Calculated properties

Compound; System; Method; Remark; Result
SiO2 on Si(001) (model 3); "Si atom (bonded to 4 Si at 2.39 to 2.56 Å; 1.9 Å from the defect's centre; 3.5 Å into the Si from the interface) at a Si vacancy with added H (charge +1; 3.1 Å into the Si from the interface) in a stack"; PBEsol ΔSCF on HSE06 geometries; "atoms' shifts narrowly missed their lab check; one small model of the interface; atoms move off their sites; the frozen core made Si's shifts 12% too large in test molecules"; "Si 2p core-level shift relative to the mean binding energy inside defect-free Si 0.30 eV; initial-state Si 2p CLS vs. the mean line of the defect-free Si interior 0.59 eV; screening contribution to the Si 2p binding-energy shift with respect to the average inside the silicon without the defect -0.29 eV"
SiO2 on (11-20) 4H-SiC; "Si atom (bonded to 3 O at 1.61 to 1.72 Å and 1 C at 1.79 Å; 3.0 Å from the defect's centre; 0.4 Å into the amorphous SiO2 from the interface) at Si on C's site (charge +2; 2.6 Å into the 4H-SiC from the interface) in a stack"; r2SCAN ΔSCF on HSE06 geometries; "atoms' shifts narrowly missed their lab check; one small model of the interface; includes a wider rearrangement of the stack; atoms move off their sites; the frozen core made Si's shifts 12% too large in test molecules; not converged with the cell's size"; ΔBE (Si 2p, same atom, with defect minus without) 3.40 eV